Computed values

When MoCl5 adsorbed on a full inhibitor layer of butyl(dimethylamino)dimethylsilane (bound by SiMe2(nBu)(NMe2) → SiC8H20N* + ½ H2; 2.0 per nm²), less one molecule per cell, on clean W(110) (A = 1.48 nm², P = 10 Pa) is calculated with transition-state theory on r²SCAN+rVV10 (remark: not checked against measurements; with estimated vibrations), the log10(θ) at adsorption-desorption equilibrium for the intact molecule, 400 °C, reactions ignored is 0.0.

When MoCl5 adsorbed on a full inhibitor layer of (dimethylamino)trimethylsilane (bound by SiMe3(NMe2) → SiC5H14N* + ½ H2; 2.0 per nm²) on clean Co(0001) (A = 1.47 nm², P = 10 Pa) is calculated with transition-state theory on optB88-vdW//r²SCAN+rVV10 (remark: not checked against measurements; the inhibitors move aside, over an unknown barrier; with estimated vibrations), the log10(θ) at adsorption-desorption equilibrium for the intact molecule, 400 °C, reactions ignored is 0.0.